Computed values

According to r²SCAN+U, Ge2VO6 (P42/mnm) (temperature: 300) (remark: without scattering by spins) has a largest principal value of the r2SCAN+U BTE lattice thermal conductivity tensor at 300 K of 33.55 W/(m·K), a κ_l,avg (300 K, isotopically pure, BTE, r²SCAN+U) of 27.90 W/(m·K), a BTE-calculated LTC along the a axis at 300 K using r2SCAN+U of 23.83 W/(m·K), a lattice thermal conductivity along the b axis at 300 K (BTE, r2SCAN+U) of 23.83 W/(m·K) and a c-axis lattice thermal conductivity at 300 K from the Boltzmann transport equation with r2SCAN+U of 33.55 W/(m·K). According to HSE06, CuBeGaSe3 (Cm) has a volume of 20 Å³ per atom. According to r²SCAN+rVV10, CdAl2SnSb4 (I-4) has a shear modulus G of 26 GPa and a modulus of elasticity of 66 GPa. According to r²SCAN+rVV10, Ge3P7Se3 (P2_1) has a volume of 22 Å³ per atom. At the r²SCAN+rVV10 level, ZrP2O6S (I-42d) shows a volume of 16 Å³ per atom. At the r2SCAN level, CsRb2Fe8Te8 (Immm) shows a theoretical density of 5.22 g/cc, a decomposition energy (negative if stable) of 51 meV atom⁻¹, a cohesion energy of 3.45 eV atom⁻¹ and a DOS at the Fermi level of 0.34 per eV per atom. According to r²SCAN+U, Nb2V4O9 (P3c1) has a volume of 11 Å³ per atom. At the r²SCAN, harmonic level, KMn4O8 (Cm) (element: K) shows a r2SCAN rms vibrational amplitude of K per Cartesian direction at 298 K of 0.155 Å. According to HSE06, Sm3O3(PO4) (P2_1/c) (remark: 4f levels left out) has a calculated E_g^dir of 5.55 eV. According to r2SCAN, the Li3NiIr5Zn (101) surface (P1) has a surface energy γ of 1.7 J m⁻². At the r2SCAN level, the Be4ZnSiC4 (102) surface (P-4m2) shows a surface energy γ of 0.8 J m⁻². At the r2SCAN level, nickel(II) chromate (NiCrO4) (Cmcm) shows a net magnetic moment μ of 0.0 Bohr magnetons per atom. At the Boltzmann equation in r²SCAN+U, with Fe's mass set to 27 level, FeAl3O6 (R3) (temperature: 300, grain: 20, mass of: Fe, mass: 27.0) (remark: without scattering by spins) shows an orientation-averaged phonon thermal conductivity at 300 K from the Boltzmann transport equation using r²SCAN+U and a modified mass for one element of 23.89 W/(m·K), a κ_L along the highest-κ_L direction with one element's mass modified (BTE, r²SCAN+U, 300 K) of 23.95 W/(m·K), a lowest directional κ_L at 300 K (r2SCAN+U, phonon BTE, one element's mass altered) of 23.77 W/(m·K), a lattice thermal conductivity anisotropy ratio κ_max/κ_min at 300 K (BTE, r2SCAN+U, one element's mass changed) of 1.01, a directionally averaged lattice thermal conductivity of the isotopically pure crystal at 300 K from the Boltzmann transport equation using r²SCAN+U, with an altered atomic mass for one element of 23.93 W/(m·K) and a lattice thermal conductivity along the a axis at 300 K from the Boltzmann transport equation using r²SCAN+U, with the mass of one element altered of 23.95 W/(m·K). At the Boltzmann equation in PET-MAD, on a structure that the potential relaxed and DFT didn't level, CsHgAlTe3 (C2/c) (temperature: 300) shows an off-diagonal fraction κ_OD/κ_L at 300 K (phonon Boltzmann transport, MLFF) of 31.00 %, a MLIP-BTE ratio of four-phonon to total scattering for heat-conducting modes at T = 300 K of 17.0 %, a Λ at κ_cum/κ_L = 0.5 (MLP-based phonon BTE, 300 K) of 7.8 nm, a lattice thermal conductivity κ_a at 300 K (Boltzmann transport, ML potential) of 0.32 W/(m·K), a lattice contribution to the thermal conductivity along b at 300 K (Boltzmann transport, ML interatomic potential) of 0.24 W/(m·K) and a κ_L,c(300 K) from MLIP + phonon BTE of 0.35 W/(m·K). At the HSE06 level, Be2Ga4Sn2SiO14 (P1) shows a calculated energy gap of 4.5 eV. According to r2SCAN, ScBeB (P6_3/mmc) has a modulus of elasticity of 256 GPa.